Calculated properties

SnPbTi2O6 in Amm2; r²SCAN; E_form: -2.5 eV per atom